First-principles data

Compound; Symmetry; Case; Method; Net magnetic moment [μB per atom]
gadolinium orthovanadate; No. 141; +0.75% (100) biaxial strain; DFT (PBEsol); 1.2